Relaxed structures from a DFT study of one Kr atom in amorphous Y2Si2O7

They can include metastable forms, forms that only their symmetry keeps from distorting, and reference structures, such as a clean host or a free molecule. Many lattices were held, and may come from another functional. Learned potentials proposed many of the starting structures, and made any amorphous part.

A cell of the film with one added Kr (1 Kr, 70 O, 20 Si and 20 Y atoms), relaxed in r2SCAN+rVV10:
111
Lattice="11.1289 -0.1791 0.0739 -0.1828 11.2254 0.2888 0.0682 0.2867 11.6338" pbc="T T T"
Y 4.378 4.785 0.163
Si 10.906 10.025 0.64
O 3.467 1.249 0.754
O 5.027 6.868 0.824
O 6.135 3.545 0.997
Si 7.661 4.038 1.005
O 0.515 7.333 1.058
O 1.282 10.45 1.052
O 8.541 2.748 1.547
O 7.41 8.453 1.578
O 3.285 8.723 1.658
O 7.975 5.381 1.79
Y 5.394 1.511 1.904
Y 9.345 7.096 1.855
O 10.112 9.395 1.927
O 10.829 1.816 1.964
O 3.572 3.818 2.1
Si 4.189 7.467 2.054
O 5.66 10.517 2.191
Y 1.937 2.038 2.273
Si 6.426 9.2 2.611
O 1.119 4.432 2.697
Si 9.487 2.181 2.751
O 3.239 6.368 2.758
Y 1.384 8.78 2.864
Si 2.665 4.837 2.99
O 5.362 7.982 3.139
O 3.777 1.203 3.31
O 8.78 0.855 3.379
O 10.887 7.141 3.541
O 0.702 10.908 3.742
Y 9.65 10.222 3.933
O 9.615 3.156 4.037
O 7.287 9.442 4.028
O 8.441 6.885 4.183
O 1.167 2.14 4.437
O 6.356 1.975 4.585
O 2.674 4.631 4.603
O 2.493 8.594 4.68
Si 1.014 0.582 4.836
Y 0.373 4.214 4.847
Y 6.301 6.635 4.779
Si 9.917 7.107 4.839
O 5.844 4.655 5.122
Y 4.284 0.808 5.327
Y 8.754 1.675 5.528
O 10.04 8.622 5.451
O 10.651 0.175 5.568
Si 6.945 9.725 5.608
Si 6.118 3.168 5.681
O 10.395 5.917 5.836
O 4.403 7.084 5.87
O 5.512 10.304 5.92
Si 3.056 8.065 6.087
O 2.019 11.29 6.052
O 8.099 10.659 6.187
O 7.035 8.222 6.347
O 4.727 2.797 6.491
Y 3.442 5.1 6.544
O 7.453 3.046 6.645
O 2.055 6.941 6.778
O 10.251 2.825 6.856
O 1.197 4.474 7.166
O 3.35 9.197 7.223
Y 9.871 9.821 7.39
O 4.246 0.457 7.618
O 1.442 1.855 7.7
Y 0.109 6.655 7.729
Si 0.482 3.103 7.778
O 7.04 6.026 7.8
Si 7.606 7.556 7.811
O 9.186 7.742 7.824
Y 5.179 9.863 8.182
O 4.65 4.901 8.3
O 0.5 9.124 8.34
Y 2.065 11.131 8.289
Y 8.745 3.417 8.566
O 6.52 0.477 8.806
Y 4.976 2.231 8.772
Si 6.097 5.176 8.915
O 6.876 8.462 8.916
O 9.604 11.162 9.011
O 6.685 3.688 9.139
O 9.621 5.477 9.106
O 10.963 3.179 9.31
Kr 3.763 7.399 9.489
O 3.052 1.065 9.92
Si 0.839 8.91 9.927
Si 9.245 0.378 10.148
O 0.835 7.266 10.07
O 8.796 1.92 10.196
O 2.216 9.699 10.171
O 6.135 5.961 10.333
O 3.934 3.396 10.467
Si 6.325 11.226 10.649
Si 9.423 5.725 10.679
O 5.363 9.855 10.682
Si 2.939 2.256 11.017
O 10.82 9.326 10.976
O 7.833 10.66 11.017
O 8.496 4.441 11.141
Y 6.757 7.983 11.148
O 8.871 7.14 11.191
O 5.777 1.097 11.252
O 10.408 0.422 11.359
Y 10.538 2.835 11.466
O 10.804 5.298 11.54
O 1.537 2.775 11.579
Si 0.998 6.519 11.609
O 2.4 5.819 11.694
Y 3.463 10.655 11.806

A cell of the film with one added Kr (1 Kr, 70 O, 20 Si and 20 Y atoms), relaxed in r2SCAN+rVV10:
111
Lattice="11.1289 -0.1791 0.0739 -0.1828 11.2254 0.2888 0.0682 0.2867 11.6338" pbc="T T T"
Si 10.916 10.091 0.547
O 3.493 1.25 0.66
O 4.97 6.823 0.892
O 0.475 7.399 0.9
O 6.076 3.54 0.954
Si 7.602 4.05 0.982
O 1.282 10.545 1.004
O 8.484 2.769 1.588
O 7.374 8.427 1.557
O 7.94 5.417 1.705
O 3.317 8.781 1.656
Y 5.452 1.45 1.751
Y 9.264 7.19 1.771
O 10.059 9.483 1.784
O 10.788 1.842 1.99
O 3.147 3.861 2.094
Si 4.171 7.493 2.102
Y 1.961 1.799 2.207
O 5.73 10.522 2.155
Kr 0.228 4.95 2.405
Si 6.424 9.176 2.623
O 3.095 6.458 2.748
Si 9.414 2.121 2.785
Y 1.439 8.806 2.841
O 3.869 1.207 3.218
O 5.342 8.016 3.171
Si 3.356 4.898 3.337
O 8.735 0.762 3.353
O 10.758 7.492 3.48
O 0.737 10.935 3.692
O 4.856 4.908 3.885
Y 9.674 10.143 3.879
O 7.327 9.433 4.002
O 9.538 3.036 4.119
O 8.393 6.866 4.063
O 1.142 2.158 4.36
O 2.29 4.69 4.555
Y 6.243 6.328 4.726
O 2.435 8.61 4.71
Si 1.012 0.602 4.804
O 6.413 2.005 4.754
Si 9.817 7.163 4.775
Y 0.195 4.078 5.115
Y 4.385 0.881 5.257
O 10.653 0.145 5.529
O 9.879 8.62 5.513
Y 8.651 1.541 5.59
Si 6.913 9.635 5.572
O 2.264 0.148 5.681
O 6.841 4.577 5.729
O 10.387 5.946 5.695
O 4.308 6.979 5.823
O 5.466 10.242 5.821
Si 6.25 3.124 5.955
Si 3.013 7.998 6.084
O 8.02 10.59 6.224
O 6.966 8.154 6.343
O 4.696 3.013 6.507
Y 3.292 5.074 6.582
O 1.951 6.915 6.757
O 10.113 2.823 6.901
O 7.261 2.401 7.086
O 1.057 4.42 7.254
O 3.323 9.089 7.267
Y 9.807 9.86 7.417
O 4.297 0.475 7.499
O 1.264 1.779 7.675
Y 0.001 6.692 7.664
Si 7.56 7.585 7.834
Si 0.332 3.037 7.854
O 9.146 7.782 7.875
O 7.026 6.077 7.978
Y 5.165 9.796 8.083
O 0.532 9.269 8.235
Y 2.107 11.138 8.181
O 4.428 5.359 8.326
Y 8.548 3.403 8.65
O 6.488 0.278 8.816
Y 5.098 2.084 8.814
Si 5.888 5.337 8.936
O 6.824 8.504 8.93
O 9.571 5.442 9.027
O 9.448 11.277 8.959
O 6.442 3.828 9.111
O 10.812 3.082 9.369
O 3.022 1.042 9.843
Si 0.917 8.965 9.79
O 0.79 7.332 9.881
Si 9.157 0.414 10.139
O 2.366 9.599 10.051
O 8.615 1.924 10.287
O 3.897 3.385 10.382
O 5.899 6.033 10.397
Si 9.377 5.73 10.593
Si 6.31 11.076 10.659
O 10.932 9.442 10.841
O 5.336 9.738 10.766
Si 2.904 2.246 10.934
O 5.739 1.033 11.145
O 8.457 4.441 11.106
O 8.826 7.144 11.104
O 7.835 10.616 11.059
Y 6.673 7.923 11.172
O 10.397 0.482 11.27
O 10.803 5.341 11.37
Si 0.959 6.621 11.406
Y 10.47 2.825 11.488
O 2.354 5.917 11.472
O 1.501 2.725 11.552
Y 3.449 10.619 11.725
Y 4.29 5.089 11.785

A cell of the film with one added Kr (1 Kr, 70 O, 20 Si and 20 Y atoms), relaxed in r2SCAN+rVV10:
111
Lattice="11.1289 -0.1791 0.0739 -0.1828 11.2254 0.2888 0.0682 0.2867 11.6338" pbc="T T T"
O 5.966 0.62 0.152
Si 0.193 10.396 0.573
O 3.71 1.361 0.754
O 4.954 6.702 0.886
O 5.858 3.74 1.026
O 0.581 7.234 1.09
O 1.678 10.764 1.077
Si 7.446 3.948 1.15
O 6.006 9.236 1.288
Kr 8.554 8.187 1.39
O 10.584 2.347 1.71
O 3.332 8.721 1.661
O 7.909 2.531 1.888
O 2.991 3.862 1.852
O 7.983 5.205 1.959
O 10.625 9.697 1.997
Y 1.933 1.699 2.148
Y 5.486 1.678 2.114
Si 4.149 7.403 2.073
Y 10.024 5.889 2.3
O 2.988 6.414 2.632
Si 9.323 2.236 2.693
O 0.654 4.896 2.727
Si 2.295 4.929 2.819
Y 1.482 8.787 2.889
Si 5.882 9.398 2.873
O 5.222 7.867 3.276
O 5.122 10.735 3.28
O 9.078 0.784 3.387
O 3.678 1.548 3.381
O 10.931 7.328 3.687
O 0.889 10.885 3.831
Y 9.796 10.093 3.948
O 9.458 3.204 4.02
O 7.216 9.288 3.953
O 0.951 2.111 4.267
O 8.621 6.518 4.34
O 6.382 1.897 4.421
O 2.452 4.58 4.376
Y 6.425 6.577 4.796
O 2.453 8.513 4.789
Si 1.065 0.62 4.877
Y 0.298 4.106 4.886
O 5.84 4.578 4.985
Si 9.998 7.068 5.011
Y 4.419 0.554 5.112
Y 8.858 1.584 5.53
Si 6.06 3.064 5.512
O 9.939 8.58 5.571
Si 7.062 9.605 5.589
O 10.76 0.086 5.656
O 2.316 0.338 5.829
O 4.424 6.988 5.842
O 10.599 5.882 5.944
O 5.615 10.074 6.006
O 8.188 10.62 6.079
O 4.627 2.709 6.226
Y 3.499 4.937 6.206
Si 3.043 7.899 6.159
O 7.286 8.119 6.297
O 7.289 2.869 6.606
O 1.429 4.056 6.806
O 2.094 6.737 6.871
O 10.215 2.804 7.02
O 3.331 9.049 7.28
O 4.515 0.438 7.533
Y 9.986 9.705 7.492
Si 0.549 3.08 7.799
O 6.894 6.112 7.757
Y 0.233 6.119 7.935
Si 7.702 7.533 7.852
O 4.556 4.753 8.033
O 9.296 7.59 7.985
O 1.179 1.68 8.17
Y 5.114 9.717 8.178
Y 2.257 11.199 8.311
O 0.747 9.458 8.414
Y 4.963 2.419 8.54
Y 8.335 3.206 8.568
Si 5.806 5.389 8.805
O 6.928 8.551 8.829
O 9.539 11.088 8.99
O 0.417 4.093 9.071
O 9.337 5.132 9.119
O 6.812 1.318 9.201
O 6.531 4.041 9.32
O 3.414 0.977 9.908
O 0.875 7.357 9.944
Si 1.227 8.979 9.886
O 9.427 2.091 10.031
O 5.341 6.372 10.002
Si 9.546 0.479 10.146
O 2.739 9.498 10.119
O 3.935 3.403 10.318
O 5.596 10.216 10.374
Si 6.738 0.314 10.484
Si 8.994 5.575 10.616
O 8.154 6.885 10.778
Si 3.141 2.171 10.974
O 0.234 9.586 11.009
Y 6.407 8.079 11.066
O 8.061 10.997 11.127
Y 10.928 3.169 11.196
O 10.746 0.489 11.277
O 8.38 4.234 11.361
O 2.021 5.557 11.403
Si 0.847 6.597 11.44
O 1.665 2.515 11.472
O 10.477 5.583 11.488
Y 4.153 5.092 11.677
Y 3.903 10.686 11.911

A cell of the film with one added Kr (1 Kr, 70 O, 20 Si and 20 Y atoms), relaxed in r2SCAN+rVV10:
111
Lattice="11.1289 -0.1791 0.0739 -0.1828 11.2254 0.2888 0.0682 0.2867 11.6338" pbc="T T T"
O 8.323 4.155 0.29
Si 0.055 10.434 0.509
O 4.972 6.805 0.732
O 3.82 1.293 0.828
Kr 8.046 0.323 0.992
O 0.563 7.285 1.078
O 1.521 10.777 1.128
O 5.783 3.62 1.313
O 7.106 8.678 1.435
O 3.274 8.678 1.492
Si 7.302 4.073 1.598
O 10.51 2.386 1.662
O 10.354 9.651 1.822
O 2.921 3.73 1.944
Si 4.133 7.409 1.955
Y 1.932 1.635 2.241
Y 9.836 6.186 2.228
O 5.295 10.518 2.278
Y 5.446 1.568 2.384
O 7.88 2.754 2.37
O 7.472 5.434 2.429
O 3.147 6.28 2.527
Si 6.205 9.229 2.611
Si 9.415 2.336 2.835
Si 2.286 4.91 2.841
O 0.643 5.089 2.814
Y 1.437 8.845 2.764
O 5.247 7.915 3.088
O 9.231 0.848 3.498
O 3.671 1.19 3.518
O 10.814 7.534 3.614
Y 9.665 10.001 3.885
O 0.775 10.808 3.867
O 7.139 9.441 4.002
O 0.914 2.052 4.249
O 9.616 3.253 4.165
O 8.64 6.644 4.329
O 2.533 4.547 4.393
Y 6.442 6.357 4.411
O 2.466 8.343 4.546
O 6.293 1.704 4.57
Si 0.918 0.568 4.902
Y 0.417 4.141 4.948
O 5.798 4.401 4.975
Si 10.024 7.13 5.002
Y 4.217 0.595 5.533
O 4.443 6.777 5.526
Y 8.941 1.517 5.597
Si 6.168 2.962 5.607
O 10.05 8.602 5.648
Si 6.863 9.583 5.65
O 10.627 0.016 5.675
O 10.604 5.922 5.913
Si 3.099 7.697 5.885
O 2.031 0.403 6.043
O 5.433 10.12 6.05
O 7.069 8.015 6.204
O 8.061 10.517 6.177
Y 3.664 4.793 6.268
O 4.846 2.609 6.528
O 7.549 2.981 6.479
O 2.109 6.569 6.633
O 1.715 3.739 6.802
O 10.375 2.788 6.943
O 3.362 8.776 7.046
Y 9.748 9.68 7.504
O 3.959 0.334 7.739
O 7.027 5.84 7.721
Si 7.52 7.406 7.725
Si 0.567 3.332 7.844
Y 0.29 6.708 7.82
O 9.118 7.582 7.889
O 4.528 4.988 8.23
O 6.499 0.208 8.325
Y 1.884 0.278 8.306
Y 8.684 3.813 8.26
O 0.606 9.094 8.317
Y 4.758 9.604 8.329
O 10.489 0.052 8.542
O -0.006 4.622 8.683
Y 5.062 2.034 8.806
O 6.704 8.276 8.801
O 1.035 2.256 8.936
Si 5.973 5.125 8.871
O 6.643 3.641 9.024
O 8.938 5.521 9.562
O 9.304 2.179 9.723
Si 9.679 0.599 9.803
Si 1.222 8.911 9.823
O 2.719 9.51 9.901
O 3.158 0.937 10.093
O 0.929 7.311 10.051
Si 6.567 11.121 10.173
O 5.966 5.895 10.297
O 8.192 10.841 10.315
O 4.01 3.334 10.417
O 5.664 9.785 10.624
O 5.958 1.038 10.7
O 0.281 9.732 10.853
Si 3.145 2.188 11.12
Y 10.966 3.022 11.098
Si 9.122 5.659 11.102
O 10.662 0.586 11.16
Y 6.769 7.86 11.186
O 2.261 5.675 11.505
Si 0.963 6.543 11.536
O 10.728 5.341 11.576
O 1.707 2.598 11.68
Y 4.292 5.04 11.774
O 8.802 7.055 11.809
Y 3.926 10.708 11.885

A cell of the film (70 O, 20 Si and 20 Y atoms), relaxed in r2SCAN+rVV10:
110
Lattice="11.1289 -0.1791 0.0739 -0.1828 11.2254 0.2888 0.0682 0.2867 11.6338" pbc="T T T"
O 5.868 0.394 0.136
Si 10.962 9.965 0.552
O 3.557 1.305 0.686
O 0.757 7.373 0.948
O 5.054 6.72 0.991
O 1.334 10.449 1.004
O 6.044 3.638 1.064
Si 7.626 3.952 1.121
O 6.917 8.915 1.508
O 8.216 2.509 1.687
O 3.536 8.844 1.681
O 10.119 9.273 1.747
O 10.775 2.105 1.921
O 8.14 5.206 1.944
Y 5.52 1.519 2.032
O 2.905 4.04 1.96
Y 9.899 6.557 1.977
Si 4.233 7.469 2.135
Y 1.95 1.942 2.179
O 2.989 6.594 2.738
Si 9.403 2.127 2.759
O 0.549 5.194 2.787
Si 2.189 5.136 2.918
Y 1.63 8.883 2.898
Si 6.24 9.324 2.878
O 5.434 10.672 3.131
O 3.751 1.451 3.289
O 5.344 7.919 3.302
O 8.955 0.691 3.379
O 10.985 7.603 3.668
O 0.737 10.929 3.67
Y 9.723 9.992 3.775
O 9.437 3.088 4.068
O 8.629 6.756 4.077
O 7.388 9.283 4.128
O 1.032 2.16 4.329
O 6.386 1.846 4.515
O 2.347 4.724 4.483
Si 0.984 0.607 4.786
Y 6.454 6.558 4.775
O 2.697 8.742 4.774
Y 0.169 4.181 4.88
Si 9.963 7.199 4.885
O 6.018 4.552 4.968
Y 4.396 0.479 5.075
Y 8.729 1.525 5.546
O 2.248 0.125 5.648
O 10.673 0.101 5.57
Si 6.082 3.062 5.579
O 9.826 8.659 5.563
Si 7.051 9.563 5.717
O 10.47 5.988 5.824
O 4.453 6.954 5.826
O 5.561 10.001 5.988
Si 3.18 8.009 6.138
O 4.612 2.813 6.266
Y 3.392 5.019 6.375
O 7.225 8.042 6.383
O 8.02 10.621 6.415
O 7.292 2.834 6.706
O 2.084 6.911 6.73
O 10.177 2.8 6.831
O 1.136 4.426 7.122
O 4.368 0.455 7.394
O 3.479 9.036 7.377
Y 9.897 9.824 7.461
O 1.399 1.816 7.686
Si 0.422 3.054 7.741
Y 0.175 6.559 7.75
O 7.109 5.977 7.885
Si 7.714 7.496 7.909
O 9.301 7.701 7.982
O 4.631 4.899 8.135
O 0.66 9.248 8.219
Y 2.185 11.145 8.153
Y 5.242 9.875 8.277
Y 4.957 2.328 8.524
Y 8.636 3.374 8.587
O 9.789 0.084 8.662
Si 5.995 5.234 8.906
O 6.938 8.442 8.948
O 6.366 0.641 9.074
O 6.614 3.766 9.232
O 9.567 5.417 9.179
O 10.909 3.172 9.26
O 3.202 1.037 9.819
Si 1.017 8.946 9.778
O 0.865 7.308 9.904
Si 9.265 0.385 10.128
O 2.449 9.605 10.064
O 8.769 1.914 10.259
O 5.845 6.099 10.267
O 3.972 3.389 10.351
Si 9.373 5.7 10.742
O 5.383 9.79 10.651
O 10.996 9.379 10.808
Si 6.359 11.153 10.805
Si 3.014 2.232 10.92
O 7.901 10.581 10.908
O 10.447 0.398 11.326
O 8.53 4.372 11.281
O 2.446 5.849 11.324
O 8.822 7.08 11.337
Y 6.745 8 11.276
O 1.557 2.656 11.44
Y 10.575 2.812 11.389
Si 1.08 6.588 11.417
O 10.834 5.399 11.554
Y 3.518 10.658 11.743
Y 4.366 5.063 11.762

A cell of the film with one added Kr (1 Kr, 70 O, 20 Si and 20 Y atoms), relaxed in r2SCAN+rVV10:
111
Lattice="11.2853 0.0111 -0.2338 0.0026 11.2191 -0.3618 -0.2313 -0.3634 11.5603" pbc="T T T"
O 8.77 10.002 -0.099
O 2.825 10.113 -0.122
Y 9.226 2.9 -0.032
O 11.213 9.195 0.015
Y 7.216 0.164 0.102
Y 8.433 6.406 0.226
Si 4.454 2.473 0.491
Y 1.563 3.044 0.768
O 5.346 1.166 1.023
O 10.465 6.167 1.093
O 8.307 4.411 1.311
Si 2.297 10.76 1.276
Y 5.811 7.968 1.384
O 1.356 0.847 1.454
O 8.503 1.4 1.456
O 10.809 3.379 1.484
Y 1.073 7.482 1.502
O 6.037 10.161 1.466
Y 10.491 0.108 1.625
O 6.368 5.923 1.704
O 3.73 7.231 1.706
O 3.607 2.945 1.79
O 8.147 7.971 1.788
Si 10.999 4.904 1.985
O 1.341 5.111 2.083
O 1.446 9.712 2.216
O 3.586 11.125 2.25
Si 5.151 0.167 2.362
Si 7.127 4.692 2.391
O 8.852 10.518 2.593
O 6.348 3.386 2.907
Si 8.831 8.953 2.888
O 10.408 8.433 3.109
Si 3.584 6.789 3.238
O 10.922 1.153 3.558
O 10.668 5.174 3.56
O 2.056 7.29 3.631
O 5.698 0.826 3.721
Y 8.005 1.268 3.663
Y 4.351 3.225 3.799
O 3.63 5.271 3.829
O 7.813 5.26 3.844
O 4.759 7.598 4.095
O 1.816 2.936 4.284
O 8.074 8.55 4.289
Y 1.083 9.276 4.367
Y 1.448 5.257 4.626
Y 9.482 6.788 4.552
Si 0.835 1.703 4.698
O 3.128 9.363 5.083
O 8.379 2.975 5.17
O 1.767 0.442 5.268
Si 7.761 4.461 5.299
Si 4.333 8.364 5.485
O 8.383 0.178 5.556
O 0.308 7.285 5.585
O 4.747 2.21 5.829
O 6.2 4.333 5.763
Y 4.065 0.099 5.871
O 5.48 9.414 5.96
O 0.029 2.13 6.175
O 8.586 5.474 6.269
Y 7.688 9.595 6.289
O 9.453 8.098 6.513
O 0.331 9.674 6.504
O 0.878 4.693 6.57
O 3.769 7.281 6.58
Si 11.105 8.196 6.621
Si 5.501 3.272 6.803
Y 8.862 1.662 6.945
Si 0.489 3.346 7.258
Y 1.098 0.421 7.547
O 6.754 2.55 7.679
O 4.467 3.982 7.744
O 3.174 0.086 7.778
O 10.329 3.473 7.88
O 7.33 0.13 8.002
O 1.592 2.604 8.175
Y 9.123 6.646 8.213
Si 3.568 7.343 8.213
O 10.271 0.688 8.308
O 0.06 7.57 8.309
O 7.442 8.153 8.405
O 2.869 8.732 8.674
Si 6.589 1.292 8.837
O 2.716 6.075 8.796
O 5.03 7.348 8.849
O 5.039 1.185 9.177
O 10.099 9.624 9.307
Y 3.54 3.011 9.379
O 0.264 5.239 9.432
Si 10.554 4.004 9.451
Kr 6.457 4.951 9.537
Si 6.223 8.231 9.504
Y 3.644 10.747 9.504
O 1.006 -0.293 9.741
Si 10.67 -0.015 9.695
O 5.701 9.762 9.82
Y 1.093 8.715 9.944
O 9.144 4.54 10.015
Si 1.752 5.585 10.033
O 7.465 1.52 10.186
O 9.301 7.294 10.285
O -0.198 2.862 10.657
O 2.291 4.251 10.736
Si 9.618 8.813 10.674
O 1.548 6.839 11.025
O 6.515 7.523 10.953
O 10.15 0.574 11.085
O 3.042 1.46 11.059
O 4.989 3.157 11.175

A cell of the film with one added Kr (1 Kr, 70 O, 20 Si and 20 Y atoms), relaxed in r2SCAN+rVV10:
111
Lattice="11.2853 0.0111 -0.2338 0.0026 11.2191 -0.3618 -0.2313 -0.3634 11.5603" pbc="T T T"
O 8.699 10.012 -0.177
O 2.827 10.143 -0.128
Y 9.175 2.87 -0.015
O 11.166 9.26 0.016
Y 7.155 0.156 0.083
Y 8.377 6.379 0.141
Si 4.469 2.55 0.491
Y 1.549 3.082 0.694
O 5.313 1.202 1.032
O 10.391 6.073 1.047
O 8.201 4.396 1.202
Si 2.289 10.791 1.26
O 1.392 0.903 1.412
O 8.485 1.366 1.446
Y 5.801 7.991 1.365
O 10.784 3.319 1.518
Y 0.92 7.493 1.503
O 6.058 10.22 1.543
Y 10.54 0.162 1.608
O 3.737 7.251 1.656
O 8.153 8.005 1.653
O 3.596 3.017 1.776
O 6.365 5.985 1.823
Si 10.993 4.857 1.966
O 1.321 5.101 2.01
O 1.389 9.771 2.18
O 3.563 11.123 2.254
Si 5.114 0.214 2.381
Si 7.11 4.683 2.371
O 8.97 10.481 2.569
Si 8.878 8.904 2.788
O 6.302 3.389 2.861
O 10.44 8.322 2.979
Si 3.537 6.847 3.187
O 10.71 5.173 3.542
O 11.012 1.107 3.569
Y 7.957 1.159 3.622
O 1.996 7.326 3.561
O 5.603 0.901 3.759
Y 4.34 3.271 3.816
O 7.939 5.141 3.785
O 3.629 5.342 3.829
O 4.638 7.729 4.059
O 8.121 8.514 4.192
O 1.841 2.99 4.277
Y 1.016 9.347 4.318
Y 9.504 6.763 4.532
Y 1.454 5.301 4.629
Si 0.883 1.743 4.701
O 8.612 2.809 5.014
O 3.019 9.472 5.054
Si 8.009 4.286 5.204
O 1.831 0.519 5.287
O 8.29 0.1 5.519
Si 4.202 8.471 5.46
O 0.296 7.351 5.557
O 6.448 4.06 5.657
Y 4.058 0.187 5.857
O 5.374 9.518 5.916
O 4.66 2.324 5.974
O 0.077 2.152 6.174
O 8.857 5.268 6.182
Kr 6.392 6.727 6.189
Y 7.617 9.547 6.241
O 0.237 9.756 6.448
O 9.416 8.084 6.489
O 0.926 4.717 6.58
O 3.588 7.402 6.558
Si 11.068 8.261 6.587
Si 5.663 3.269 6.849
Y 8.939 1.571 6.875
Si 0.539 3.363 7.265
Y 1.147 0.447 7.548
O 6.898 2.453 7.658
O 3.198 0.06 7.785
O 10.359 3.437 7.851
O 4.889 4.153 7.897
O 7.381 0.028 8.027
O 1.677 2.64 8.162
Y 9.177 6.643 8.222
Si 3.516 7.367 8.206
O 10.317 0.715 8.303
O 0.07 7.651 8.273
O 7.471 8.144 8.503
O 2.885 8.751 8.749
Si 6.658 1.23 8.82
O 2.649 6.095 8.775
O 5.019 7.287 8.754
O 5.098 1.194 9.158
O 10.105 9.655 9.293
Y 3.687 3.159 9.371
Si 10.403 4.078 9.379
O 0.144 5.307 9.393
Si 6.184 8.145 9.508
Y 3.641 10.791 9.508
O 1.031 -0.276 9.737
Si 10.693 0 9.686
O 8.928 4.669 9.741
O 5.641 9.658 9.897
Si 1.653 5.606 9.996
Y 1.088 8.739 9.968
O 7.497 1.46 10.19
O 9.344 7.303 10.289
O 10.905 3.049 10.468
Si 9.589 8.843 10.647
O 2.22 4.261 10.655
O 6.428 7.314 10.9
O 3.083 1.561 11.014
O 1.45 6.834 11.022
O 10.21 0.619 11.072
O 5.047 3.23 11.187

A cell of the film with one added Kr (1 Kr, 70 O, 20 Si and 20 Y atoms), relaxed in r2SCAN+rVV10:
111
Lattice="11.2853 0.0111 -0.2338 0.0026 11.2191 -0.3618 -0.2313 -0.3634 11.5603" pbc="T T T"
Y 7.336 0.11 -0.1
O 2.841 10.165 -0.143
Y 9.108 2.891 -0.015
O 8.674 9.81 -0.039
O 11.181 9.291 0.064
Si 4.431 2.609 0.228
Y 8.441 6.337 0.209
O 5.307 1.214 0.528
Y 1.53 3.018 0.711
O 10.444 6.063 1.111
O 5.938 10.286 1.054
Y 5.926 8.044 1.204
Si 2.282 10.809 1.234
O 1.272 0.828 1.317
O 8.311 4.385 1.347
O 8.447 1.354 1.458
O 10.775 3.275 1.514
Y 10.473 0.133 1.647
O 3.663 2.967 1.605
O 6.477 6.011 1.643
Y 0.927 7.501 1.644
O 8.184 7.988 1.826
O 4.019 7.37 1.926
Si 5.118 0.344 1.956
Si 10.993 4.807 2.011
O 1.328 5.032 2.097
O 1.582 9.717 2.222
O 3.588 0.143 2.412
Si 7.154 4.793 2.42
O 8.932 10.505 2.645
O 6.318 3.553 2.939
Si 8.978 8.924 2.894
O 10.566 8.39 2.985
O 5.73 1.137 3.195
Si 3.696 6.778 3.372
Y 7.882 1.28 3.605
O 10.717 5.111 3.589
O 2.124 7.279 3.638
Y 4.34 3.088 3.692
O 3.65 5.186 3.75
O 7.897 5.341 3.841
Kr 5.922 9.728 3.762
O 0.017 0.793 3.874
O 1.905 2.892 4.304
O 8.367 8.53 4.371
Y 1.231 9.394 4.401
O 4.7 7.36 4.543
Y 1.527 5.218 4.595
Y 9.632 6.756 4.62
Si 1.027 1.619 4.805
O 8.433 2.974 5.066
Si 7.846 4.475 5.258
O 3.229 9.401 5.257
O 8.17 0.163 5.524
O 2.015 0.526 5.559
O 0.412 7.37 5.575
O 6.298 4.359 5.728
O 4.912 2.126 5.796
Si 4.239 8.257 5.817
O 0.033 2.112 6.145
O 8.708 5.432 6.258
Y 7.715 9.501 6.4
Y 4.162 0.069 6.467
O 0.784 4.724 6.532
O 5.423 9.174 6.486
O 0.334 9.75 6.49
O 9.564 8.075 6.599
Si 5.589 3.292 6.733
Y 8.837 1.632 6.841
O 3.431 7.233 6.801
Si -0.073 8.234 6.868
Si 0.44 3.36 7.211
O 6.847 2.612 7.648
O 4.544 4.046 7.627
Y 1.023 0.449 7.72
O 10.287 3.436 7.85
O 7.342 0.123 8.028
O 2.954 -0.238 8.101
O 1.571 2.661 8.134
Y 9.283 6.59 8.231
O 10.13 0.616 8.281
O 0.259 7.626 8.312
O 7.517 7.978 8.331
Si 3.546 7.181 8.424
Si 6.561 1.349 8.744
O 4.965 1.157 8.766
O 5.105 7.048 8.778
O 2.692 5.888 8.996
O 3.029 8.558 9.078
Y 3.476 3.296 9.266
O 9.934 9.534 9.301
Si 10.386 3.966 9.427
Si 6.269 8.016 9.387
O 0.082 5.251 9.48
Si 10.45 -0.094 9.688
O 5.792 9.562 9.726
Y 3.787 10.703 9.671
O 0.783 -0.29 9.865
O 8.93 4.516 9.898
Y 1.102 8.765 10.031
O 7.282 1.603 10.167
Si 1.561 5.57 10.159
O 9.426 7.205 10.332
O 10.893 2.848 10.429
Si 9.594 8.745 10.722
O 2.999 1.602 10.827
O 2.072 4.21 10.814
O 6.602 7.265 10.805
O 4.947 3.336 10.931
O 9.804 0.485 11.034
O 1.399 6.833 11.133
